CHCHN adsorbed on Ni/Si-terminated NiSi(010) (axes b < a < c)
functional: rev-vdW-DF2
shortest bond from adsorbate C to surface Si: 1.89 Å
shortest bond from adsorbate C to surface Ni: 2.16 Å
shortest bond from adsorbate N to surface Si: 1.80 Å
C-H bond length within the adsorbate: 1.10 Å
C-C bond length within the adsorbate: 1.41 Å
C-N bond length within the adsorbate: 1.38 Å

CH3CN on Si-precovered (16.1 nm⁻²), Si-terminated CoSi2(111), 1.12 nm² cell
functional: rev-vdW-DF2
shortest bond from adsorbate C to surface Si: 2.04 Å
shortest bond from adsorbate N to surface Si: 1.78 Å
C-H bond length within the adsorbate: 1.10 Å
C-C bond length within the adsorbate: 1.50 Å
C-N bond length within the adsorbate: 1.27 Å

CH2OH(ads) on HfSi(210) (Si-term., b < c < a)
functional: rev-vdW-DF2
shortest bond from adsorbate C to surface Si: 1.97 Å
shortest bond from adsorbate O to surface Hf: 2.23 Å
C-H bond length within the adsorbate: 1.10 Å
C-O bond length within the adsorbate: 1.48 Å
O-H bond length within the adsorbate: 0.97 Å

adsorbed CCHCHCHCC on tetragonal WSi2(112) (Si termination, Si precoverage 14.5 nm⁻²), 1.24 nm² cell
functional: rev-vdW-DF2
remark: the surface itself rearranges; the layer rearranges into a higher form than its reference, and a lower one may exist; the search may have missed a lower arrangement of the layer
shortest bond from adsorbate C to surface Si: 1.85 Å
longest C-C bond length within the adsorbate: 1.43 Å
longest C-H bond length within the adsorbate: 1.10 Å